Simulation summary

monoclinic InAl7N4P4 in Cm; r2SCAN (remark: doubtful: it includes the strain energy of another functional's geometry); alloy formation enthalpy from the Pmc21 parent compounds In2NP and Al2NP: 39.06 meV/atom